First-principles data

Formula, System, Functional, Remark, Result
low-cristobalite SiO2 (101) facet terminated by single silanols at 4.9/nm², "Cl atom (in C6H18ClInSbSi2; bonded to In; accepting an H bond from O) of the adsorbed product of the step O-InCl2* + Sb(SiMe3)3 → O-InCl(Sb(SiMe3)2)* + SiMe3Cl (earlier: InCl3 monomer binds at O-H and loses Cl as HCl), at a coverage of 0.61/nm²", r²SCAN+rVV10, the product may have lower forms, bond length Cl-In 2.39 Å; hydrogen-bond length from H to its acceptor (accepted from O) 2.19 Å; height above the adsorbate-free surface's top heavy atom 1.9 Å
bare In0.5Ga0.5As(110), "Cl atom (bonded to In of the surface) of reacted Cl2 (split into Cl (on In) and Cl (on As)), coverage 0.69 per nm²", r²SCAN+rVV10, the alloy is an ordered stand-in; other products may be lower, bond length Cl-In (to the surface) 2.38 Å; height above the adsorbate-free surface's top heavy atom 1.5 Å